Ti₆IrP₂ (P-62m) by DFT (r2SCAN) → Bader partial charge averaged over Ti sites 1.14 e, Bader partial charge averaged over Ir sites -2.74 e, Bader partial charge averaged over P sites -2.05 e
Ca₃YRhO₆ (R-3c) by DFT (r2SCAN) → Bader partial charge averaged over Ca sites 1.58 e, Bader partial charge averaged over Y sites 2.08 e, Bader partial charge averaged over Rh sites 1.18 e, Bader partial charge averaged over O sites -1.34 e
CeCo₂Si₂ (I4/mmm) by DFT (r2SCAN) → Bader partial charge averaged over Ce sites 1.53 e, Bader partial charge averaged over Co sites -0.56 e, Bader partial charge averaged over Si sites -0.20 e
Li₄AgCrCl₈ (Cmmm) by r2SCAN+U → Bader partial charge averaged over Li sites 0.92 e, Bader partial charge averaged over Ag sites 0.59 e, Bader partial charge averaged over Cr sites 1.66 e, Bader partial charge averaged over Cl sites -0.74 e
Cs2Mg3NpF12 (R-3m) by r2SCAN+U → Bader partial charge averaged over Cs sites 0.94 e, Bader partial charge averaged over Mg sites 1.79 e, Bader partial charge averaged over Np sites 2.82 e, Bader partial charge averaged over F sites -0.84 e
Ca₃Cu₂In₃ (C2/m) by DFT (r2SCAN) → Bader partial charge averaged over Ca sites 1.34 e, Bader partial charge averaged over Cu sites -0.72 e, Bader partial charge averaged over In sites -0.86 e
ordered NbW₁.₅Mo₀.₅ (Cmmm) by DFT (r2SCAN) → Bader partial charge averaged over Nb sites 0.71 e, Bader partial charge averaged over W sites -0.48 e, Bader partial charge averaged over Mo sites 0.03 e
LaMgCoGa₂ (P4/mmm) by DFT (r2SCAN) → Bader partial charge averaged over La sites 1.17 e, Bader partial charge averaged over Mg sites 1.36 e, Bader partial charge averaged over Co sites -1.48 e, Bader partial charge averaged over Ga sites -0.53 e